Within DFT-r2SCAN, a Zn atom (bonded to 4 O; 3.45 Å from the defect) at an O vacancy (charge 0; the missing O was bonded to 1 In, 1 Ga and 1 Zn; nearest metals Ga at 1.6 Å, In at 2.4 Å, Zn at 2.5 Å, Zn at 2.8 Å and In at 3.0 Å) in InGaZnO4 quenched into the amorphous state at 270 K ps⁻¹ (remark: such values missed their lab check; a learned potential made the glass; it may ionize in a larger cell; the sign means little, as η is near 1) is found to have a ⁶⁷Zn NQCC (C_Q) of 26.3 MHz and an asymmetry ηQ of the quadrupole coupling tensor of 0.99.